First-principles data

tetragonal Ti₅Te₄ (I4/m), at 2 GPa | DFT (PBE) | density of states within about 0.2 eV of the Fermi level 0.744 states/eV per atom
L12 LiAl₃, uniaxial [111] strain of +1.5%, laterally clamped | DFT (PBEsol) | density of states within about 0.2 eV of the Fermi level 0.319 states/eV per atom | mean Fermi velocity 11.87 10⁵ m/s | energy relative to the unstrained cell 1.197 meV/atom | uniaxial stress, positive in tension 1.696 GPa
trigonal Co₂Pd (P3̄m1), +0.75% uniaxial strain parallel to [0001] | DFT-LDA | density of states within about 0.2 eV of the Fermi level 0.929 states/eV per atom | mean Fermi velocity 3.572 10⁵ m/s | spin polarisation near the Fermi level -59.75 % | largest spin moment on one atom 1.783 μB
cubic ZrC (Fm3̄m), in the TiC lattice | SCAN | density of states within about 0.2 eV of the Fermi level 0.114 states/eV per atom
tetragonal Ta₂WMo₂ (I4mm), under biaxial strain of -0.75% in the (001) plane | WC | density of states within about 0.2 eV of the Fermi level 0.494 states/eV per atom
trigonal ordered InP₀.₅Sb₀.₅ (P3m1), under biaxial strain of +1% in the (0001) plane | DFT-LDA | density of states within about 0.2 eV of the Fermi level 0.059 states/eV per atom | energy relative to the unstrained cell 1.978 meV/atom | mean in-plane stress, positive in tension 1.088 GPa
monoclinic Ca₂Ag₃Ga₃ (Pm), under biaxial strain of -3% in the (010) plane | vdW-DF2 | density of states within about 0.2 eV of the Fermi level 0.476 states/eV per atom
TaSe₂, 2D sheet | DFT (PBEsol) | density of states within about 0.2 eV of the Fermi level 0.795 states/eV per atom
hexagonal GaPb₃ (P6₃/mmc), under biaxial strain of +3% in the (0001) plane | DFT (PBE) | density of states within about 0.2 eV of the Fermi level 0.596 states/eV per atom | mean in-plane stress, positive in tension 1.546 GPa
cubic Ti (Fm3̄m) | DFT-LDA | density of states within about 0.2 eV of the Fermi level 1.574 states/eV per atom | mean Fermi velocity 3.776 10⁵ m/s | shear modulus (Hill average) 30.10 GPa | Young's modulus (Hill average) 83.57 GPa | elastic constant C11 141.2 GPa | elastic constant C12 116.7 GPa; vs experiment: Ti (P63/mmc): Young's modulus 103 GPa (in compression); Ti (alpha, hcp, P63/mmc): shear modulus 44 GPa (commercially pure)
tetragonal Ga₂S₂Te (I4/mmm) | DFT (PBEsol) | density of states within about 0.2 eV of the Fermi level 0.691 states/eV per atom
trigonal ReSn₂S₆ (P3̄m1) | rVV10 | density of states within about 0.2 eV of the Fermi level 0.274 states/eV per atom | spin polarisation near the Fermi level 51.97 % | largest spin moment on one atom 0.649 μB
Hg₂Ga₂SSe₃, 2D sheet, in the In₂Ga₂SSe₃ lattice | DFT (PBEsol) | density of states within about 0.2 eV of the Fermi level 0.574 states/eV per atom
HfCo3C2 (P6/mmm) | DFT (PBE) | density of states within about 0.2 eV of the Fermi level 0.655 states/eV per atom
hexagonal Ru₃Pt (P6̄m2) | DFT (PBE) | density of states within about 0.2 eV of the Fermi level 1.047 states/eV per atom
cubic ordered Zr₀.₂₅Ti₀.₇₅N (Pm3̄m), -2% uniaxial strain parallel to [001] | r2SCAN meta-GGA | density of states within about 0.2 eV of the Fermi level 0.399 states/eV per atom